| formula | system | functional | remark | core-level C 1s binding-energy shift (relative to C bonded to H, O and C in gaseous benzaldehyde) [eV] | final-state (screening) part of the C 1s shift (relative to C bonded to H, O and C in gaseous benzaldehyde) [eV] |
|---|---|---|---|---|---|
| dried amorphous SiO2, with strained, exposed Si and 1.4 free OH per nm² | C atom (bonded to H, O and C) of intact adsorbed benzaldehyde, coverage 0.69 per nm² | r2SCAN ΔSCF on r2SCAN+rVV10 geometries | not checked against measurements; one small patch, and a learned potential made the glass; the surface is metastable, as it has a lower form; at best metastable, as a reacted form is lower; less sure, as electrons probably drifted into a level that the hole pulls down | 0.64 | -1.48 |